{"formula": "NaCuAl2O4", "sg": "R-3m", "case": "1 + 1 superlattice", "xc": "HSE", "strong optical absorption onset E_onset at 10 μm⁻¹ [eV]": 4.948, "R at 589 nm [%]": 7.935, "real refractive index (589 nm)": 1.784, "589 nm extinction coefficient": 0.000, "real refractive index (193 nm)": 1.999, "193 nm extinction coefficient": 0.352}
{"formula": "LiSrBi", "sg": "P63/mmc", "xc": "mBJ", "strong optical absorption onset E_onset at 10 μm⁻¹ [eV]": 2.057, "R at 589 nm [%]": 38.58, "real refractive index (589 nm)": 4.206, "589 nm extinction coefficient": 0.538, "real refractive index (193 nm)": 0.703, "193 nm extinction coefficient": 1.766}
{"formula": "GaSb2O4Br", "sg": "P4/mmm", "case": "on the lattice of InSb2O4Br", "xc": "M11", "strong optical absorption onset E_onset at 10 μm⁻¹ [eV]": 7.567, "R at 589 nm [%]": 10.70, "real refractive index (589 nm)": 1.972, "589 nm extinction coefficient": 0.000, "real refractive index (193 nm)": 2.297, "193 nm extinction coefficient": 0.000}
{"formula": "YBiO2F2", "sg": "P-4m2", "xc": "GGA-PBEsol", "strong optical absorption onset E_onset at 10 μm⁻¹ [eV]": 3.865, "R at 589 nm [%]": 15.85, "real refractive index (589 nm)": 2.323, "589 nm extinction coefficient": 0.000, "real refractive index (193 nm)": 1.890, "193 nm extinction coefficient": 1.560}
{"formula": "RbAuO2", "sg": "C2/m", "case": "on the lattice of KAuO2", "xc": "TASK", "strong optical absorption onset E_onset at 10 μm⁻¹ [eV]": 3.606, "R at 589 nm [%]": 12.87, "real refractive index (589 nm)": 2.119, "589 nm extinction coefficient": 0.002, "real refractive index (193 nm)": 1.305, "193 nm extinction coefficient": 0.822}
{"formula": "KSrSb", "sg": "P4/nmm", "xc": "r²SCAN", "strong optical absorption onset E_onset at 10 μm⁻¹ [eV]": 2.217, "R at 589 nm [%]": 27.60, "real refractive index (589 nm)": 3.172, "589 nm extinction coefficient": 0.345, "real refractive index (193 nm)": 0.788, "193 nm extinction coefficient": 0.862}
{"formula": "MgGe2S2Se", "sg": "I4/mmm", "xc": "MGGAC", "strong optical absorption onset E_onset at 10 μm⁻¹ [eV]": 1.271, "R at 589 nm [%]": 46.52, "real refractive index (589 nm)": 4.439, "589 nm extinction coefficient": 1.903, "real refractive index (193 nm)": 1.586, "193 nm extinction coefficient": 1.632}
{"formula": "KAsS2", "sg": "P-3m1", "xc": "revPBE0", "strong optical absorption onset E_onset at 10 μm⁻¹ [eV]": 3.123, "R at 589 nm [%]": 27.53, "real refractive index (589 nm)": 3.208, "589 nm extinction coefficient": 0.000, "real refractive index (193 nm)": 1.319, "193 nm extinction coefficient": 3.006}